Computed values

compound	space group	case	method	remark	result
SrMg2In9	P4/mmm	neutral C interstitial, 24-atom cell, from the pure elements	HSE06	doubtful: it includes the strain energy of another functional's geometry	formation enthalpy 2.5 eV
Pd2AuSn4	R-3m	-	optPBE-vdW	doubtful: it includes the strain energy of another functional's geometry	formation enthalpy -0.3 eV per atom
GaAl6N3P4	R3m	neutral Al vacancy (site 1 of 6), 42-atom cell	HISS	-	calculated electronic gap between occupied and empty levels 0.000 eV
Hf<sub>6</sub>NiSe<sub>2</sub>(10-10) slab	P-62m	19.0 Å slab	r²SCAN-L	-	density of states N(E) averaged over approximately E<sub>F</sub> ± 0.2 eV 0.766 states/eV per atom
PdAg<sub>2</sub>F<sub>6</sub>	P-31m	Pd<sub>Ag</sub><sup>×</sup> center, supercell of 27 atoms	HSE06	-	calculated largest E<sub>g</sub> near the Fermi energy 1.203 eV; calculated electronic gap between occupied and empty levels 0.000 eV; total spin moment per cell 1 μB; highest spin moment of any atom 1.480 μB
BaNb<sub>2</sub>O<sub>6</sub>	C2/m	Cu<sub>i</sub><sup>×</sup> center, 27-atom simulation cell, with respect to the elemental phases	r2SCAN	-	formation enthalpy 2.5 eV
Nb<sub>9</sub>Ni<sub>2</sub>Pt<sub>16</sub>	C2/m	intermediate pair configuration	r²SCAN+SOC	doubtful: it includes the strain energy of another functional's geometry	E<sub>int</sub> of the pair (< 0 for attraction) -0.049 eV
L10 MnAl	-	Mg<sub>Mn</sub> center, site fraction 1/16	PBEsol	-	density of states N(E) averaged over approximately E<sub>F</sub> ± 0.4 eV 0.600 states/eV per atom; spin polarization P close to the Fermi level -37.72 %; total spin moment per cell 33.38 μB; highest spin moment of any atom 2.478 μB
CaCo<sub>2</sub>SiGe	I4mm	As<sub>Si</sub> center, site fraction 1/5	r2SCAN	-	density of states N(E) averaged over approximately E<sub>F</sub> ± 0.4 eV 0.465 states/eV per atom
CdHg<sub>2</sub>Zn<sub>2</sub>Se<sub>5</sub>(100) slab	Imm2	8.3 Å slab	r2SCAN	-	calculated direct band gap 1.188 eV
MgBeZn<sub>2</sub>O<sub>4</sub>	I-42m	-	PBEsol	-	threshold energy for strong absorption (10 per micrometer) 3.687 eV; optical reflectivity at a wavelength of 589 nm 12.66 %; n(589 nm) 2.104; extinction coefficient at 589 nm 0.006; n(193 nm) 2.057; extinction coefficient at 193 nm 0.482
AlGeO3	P-31m	-	WC	-	hole eff. mass (directional harmonic avg.) 0.647 m0
GaAlAsSb	Cm	-	PET-MAD-S 1.6 (machine-learned potential)	-	lowest Γ-point phonon frequency excluding acoustic modes (imaginary reported as negative) 39.04 cm-1
AgInTiS<sub>3</sub>(010) slab	Cmcm	22.7 Å slab	r²SCAN+D3(BJ)-ATM	doubtful: the k-mesh, or the interpolation on it, may be too coarse	γ<sub>surf</sub> 0.6 J m⁻²
LaYBi<sub>2</sub>	R-3m	Y<sub>La</sub><sup>×</sup> center, supercell of 28 atoms	r2SCAN	-	density of states N(E) averaged over approximately E<sub>F</sub> ± 0.4 eV 0.124 states/eV per atom
Sc<sub>4</sub>Ru<sub>2</sub>PdGa(11-20) slab	R-3m	9.1 Å slab	WC	-	calculated bandgap energy 0.0 eV
V<sub>3</sub>Cr(110) slab	P4/mmm	4.1 Å slab	PET-OMat-S (machine-learned potential)	-	γ<sub>surf</sub> 2.6 J m⁻²
AuAsTe(100) slab	C2/m	11.8 Å slab	r2SCAN	-	mean nearest-neighbor separation 2.586 Å; z<sub>max</sub> − z<sub>min</sub> of the slab's atomic positions 9.341 Å; closest atom–atom distance 2.526 Å
Pb2Sn2S3Te	P-1	neutral S vacancy (next to 2 Pb and 4 Sn), 32-atom cell, from the pure elements	HSE06	doubtful: it includes the strain energy of another functional's geometry	formation enthalpy 1.9 eV
cubic perovskite SrFeO<sub>3</sub>	Pm-3m	K<sub>Sr</sub> center, site fraction 1/8	r²SCAN+rVV10	-	substitution energy 4.4 eV
Ca<sub>5</sub>Sn<sub>2</sub>Sb	I4/mcm	O<sub>i</sub><sup>×</sup> center, 32-atom simulation cell, with respect to the elemental phases	SevenNet-0 (machine-learned potential)	-	formation enthalpy -5.3 eV
CaNi<sub>2</sub>P<sub>4</sub>(100) slab	Fddd	6.4 Å slab	r2SCAN	-	γ<sub>surf</sub> 0.9 J m⁻²
LaRuSbO<sub>6</sub>(11-20) slab	P312	10.5 Å slab	HSE06	doubtful: the cells may be in different spin or electronic states, so their differences needn't come from the stated change	calculated bandgap energy 1.6 eV
Mg<sub>14</sub>GaSn	Amm2	Mg<sub>i</sub><sup>×</sup> center, 32-atom simulation cell, with respect to the elemental phases	mBEEF	doubtful: it includes the strain energy of another functional's geometry	formation enthalpy 1.4 eV
Ga<sub>4</sub>SeS<sub>3</sub>	C2/m	2D sheet, 2-layer	HSE06+D3	-	calculated direct band gap 2.922 eV
La<sub>2</sub>PdAl<sub>6</sub>(10-10) slab	P-3m1	15.7 Å slab	TASK	-	density of states N(E) averaged over approximately E<sub>F</sub> ± 0.2 eV 0.474 states/eV per atom
Hf4ZnN2S	P-6m2	neutral S vacancy, 32-atom cell, from the pure elements	PET-OMAD-S (machine-learned potential)	-	formation enthalpy 3.5 eV
CaBi(10-10) slab	P6<sub>3</sub>/mmc	4.2 Å slab	HSE06	doubtful: it includes the strain energy of another functional's geometry	γ<sub>surf</sub> 0.5 J m⁻²
CaZnPH	R-3m	V<sub>H</sub><sup>×</sup> center, supercell of 32 atoms	HSE06	-	calculated electronic gap between occupied and empty levels 0.574 eV; total spin moment per cell 1 μB; highest spin moment of any atom 0.109 μB
CaCu2O3	Pmmn	-	HSE12s	-	density of states N(E) averaged over approximately E<sub>F</sub> ± 0.4 eV 0.198 states/eV per atom
SrCa<sub>2</sub>V<sub>2</sub>O<sub>8</sub>	C2/m	-	PBEsol	-	formation enthalpy -2.9 eV per atom
Ca<sub>2</sub>MnBr<sub>6</sub>	-	Mn<sub>Ca</sub><sup>×</sup> center in a sheet, supercell of 27 atoms	r²SCAN+rVV10	-	ionization potential 6.9 eV